CuAu-ordered GaAs₀.₅P₀.₅ (1 + 1 superlattice) was studied in r²SCAN, where its Hill shear modulus equals 51.38 GPa, its E_VRH equals 127.5 GPa, its Poisson's ratio (Hill) equals 0.241, its calculated Vickers hardness (empirical relation) equals 7.758 GPa, its polycrystalline longitudinal elastic wave velocity v_l equals 5.661 km/s and its speed of sound (shear waves, polycrystal) equals 3.307 km/s.